Calculated properties

Experimentally, MgTe (hexagonal, P63mc) has a density of 3.86 g/cm³. We ran PBE+D3(BJ) on rock salt magnesium telluride (relaxed from P3121) and found that its density is 4.963 g cm⁻³, its ⟨dNN⟩ is 2.940 Å, its unit-cell parameter a is 5.880 Å and its minimum nearest-neighbour distance for Mg is 2.940 Å.
As measured, Ir (Fm-3m) has a density of 22.65 g/cm³ (fcc, 0 K) and a = 3.839 Å (293 K). When face-centered cubic iridium is calculated with LDA, the density is 23.20 g cm⁻³ and the unit-cell parameter a is 3.803 Å.
When ordered Ge0.2Si0.8C (space group I-4m2) is calculated with PBE, the density is 3.759 g cm⁻³, the ⟨dNN⟩ is 1.908 Å, the unit-cell parameter a is 3.129 Å, the length of lattice vector c is 22.11 Å and the avg. NN distance at the Ge site (4 neighbors) is 1.969 Å.
When ordered Mo0.5W0.5Se2 (space group P-6m2) is calculated with rev-vdW-DF2, the density is 8.010 g cm⁻³, the ⟨dNN⟩ is 2.543 Å, the unit-cell parameter a is 3.303 Å, the length of lattice vector c is 13.07 Å and the avg. NN distance at the Se site (3 neighbors) is 2.543 Å.
We ran PBE on SnC7 (space group P-43m) and found that its density is 5.165 g cm⁻³, its ⟨dNN⟩ is 1.718 Å, its unit-cell parameter a is 4.025 Å and its avg. NN distance at the C site (4 neighbors) is 1.723 Å.
When PdNiSi2 (space group Pm) is calculated with PBEsol, the density is 6.948 g cm⁻³, the ⟨dNN⟩ is 2.328 Å, the unit-cell parameter a is 7.895 Å, the unit-cell edge length b is 3.393 Å, the length of lattice vector c is 7.926 Å and the conventional unit-cell parameter β is 95.00 degrees.
When CsCuI3 (space group C2221) is calculated with PBEsol, the density is 5.305 g cm⁻³, the ⟨dNN⟩ is 2.847 Å, the unit-cell parameter a is 7.963 Å, the unit-cell edge length b is 13.46 Å, the length of lattice vector c is 13.48 Å and the mean first-shell distance at the I site is 2.628 Å.
When molybdenum trisulfide (space group Pm-3m) is calculated with PBEsol, the density is 3.211 g cm⁻³, the ⟨dNN⟩ is 2.316 Å, the unit-cell parameter a is 4.632 Å and the avg. NN distance at the S site (2 neighbors) is 2.316 Å.
When InAlAsSb (space group Pm) is calculated with r2SCAN, the density is 4.881 g cm⁻³, the ⟨dNN⟩ is 2.580 Å, the unit-cell parameter a is 7.508 Å, the unit-cell edge length b is 4.328 Å, the length of lattice vector c is 7.522 Å and the conventional unit-cell parameter β is 109.6 degrees.
We ran PBEsol on WS3 (space group Pm-3m) and found that its density is 4.657 g cm⁻³, its ⟨dNN⟩ is 2.320 Å, its unit-cell parameter a is 4.639 Å and its avg. NN distance at the S site (2 neighbors) is 2.320 Å.
When AuCu4In3 (space group P-6m2) is calculated with PBEsol, the density is 9.647 g cm⁻³, the ⟨dNN⟩ is 2.612 Å, the unit-cell parameter a is 3.016 Å, the length of lattice vector c is 17.39 Å and the avg. NN distance at the Cu site (12 neighbors) is 2.789 Å.
Experimentally, LiVS2 (P-3m1) has a = 3.38, c = 6.138 Å. When lithium vanadium disulfide (space group P-3m1) is calculated with PBEsol (remark: doubtful), the density is 3.567 g cm⁻³, the ⟨dNN⟩ is 2.400 Å, the unit-cell parameter a is 3.265 Å, the length of lattice vector c is 6.150 Å and the avg. NN distance at the V site (6 neighbors) is 2.365 Å.
We ran PBEsol on SbGaAl2N4 (space group P-42m) and found that its density is 5.009 g cm⁻³, its ⟨dNN⟩ is 1.972 Å, its unit-cell parameter a is 4.627 Å, its length of lattice vector c is 4.668 Å and its avg. NN distance at the Sb site (4 neighbors) is 2.208 Å.
We ran LDA on NiMn (space group R-3m) and found that its density is 9.444 g cm⁻³, its ⟨dNN⟩ is 2.399 Å, its unit-cell parameter a is 2.399 Å, its length of lattice vector c is 12.03 Å and its avg. NN distance at the Mn site (12 neighbors) is 2.418 Å.
We ran r2SCAN on GaSb4As5 (space group Cm) and found that its density is 4.762 g cm⁻³, its ⟨dNN⟩ is 2.526 Å, its unit-cell parameter a is 15.52 Å, its unit-cell edge length b is 3.887 Å, its length of lattice vector c is 11.22 Å and its conventional unit-cell parameter β is 106.3 degrees.
When Ba2FeMoO6 (Fm-3m) is measured, a = 8.06 Å (double perovskite). We ran PBE on double perovskite barium iron molybdate and found that its density is 6.457 g cm⁻³, its ⟨dNN⟩ is 2.158 Å, its unit-cell parameter a is 8.130 Å and its avg. NN distance at the Fe site (6 neighbors) is 2.105 Å.
When In2YAl3N6 (space group Cm) is calculated with PBEsol, the density is 5.112 g cm⁻³, the ⟨dNN⟩ is 1.960 Å, the unit-cell parameter a is 12.34 Å, the unit-cell edge length b is 3.344 Å, the length of lattice vector c is 7.839 Å and the conventional unit-cell parameter β is 103.9 degrees.
When In4Te2SeS (space group P3m1) is calculated with PBE+D3(BJ) (remark: doubtful), the density is 5.424 g cm⁻³.
In experiments on GeO2 (amorphous), the density is 3.629 g/cm³. We ran PBE on β-quartz GeO2 (space group P6222) and found that its density is 3.441 g cm⁻³, its unit-cell parameter a is 5.426 Å and its length of lattice vector c is 5.941 Å.
When ordered Hf0.5Ti0.5N (space group P4/mmm) is calculated with PBEsol, the density is 10.12 g cm⁻³, the ⟨dNN⟩ is 2.120 Å, the unit-cell parameter a is 3.092 Å, the length of lattice vector c is 13.09 Å and the avg. NN distance at the Ti site (6 neighbors) is 2.163 Å.
Experiment gives unstrained Co9S8 (pentlandite, Fm-3m) a density of 5.34 g/cm³ (X-ray cell). We ran r2SCAN on Co9S8 (space group Fm-3m) (-3% uniaxial strain along [001]) and found that its density is 5.776 g cm⁻³, its ⟨dNN⟩ is 2.113 Å, its shortest Co nearest-neighbour distance is 2.070 Å, its distance from cobalt to the furthest atom in its first coordination sphere is 2.462 Å and its average Poisson strain is 0.861 %.
We ran PBEsol on ZrV2N3 (space group P-3m1) and found that its density is 6.820 g cm⁻³, its ⟨dNN⟩ is 2.095 Å, its unit-cell parameter a is 3.014 Å, its length of lattice vector c is 7.279 Å and its avg. NN distance at the V site (6 neighbors) is 2.072 Å.
We ran PBE on GeSnO3 (space group Amm2) and found that its density is 5.720 g cm⁻³, its ⟨dNN⟩ is 1.985 Å, its unit-cell parameter a is 4.015 Å, its unit-cell edge length b is 5.831 Å, its length of lattice vector c is 5.935 Å and its avg. NN distance at the Sn site (4 neighbors) is 2.040 Å.
We ran PBEsol on Ag4OS (space group P-43m) and found that its density is 6.364 g cm⁻³, its ⟨dNN⟩ is 2.090 Å, its unit-cell parameter a is 5.002 Å and its mean first-shell distance at the Ag site is 2.053 Å.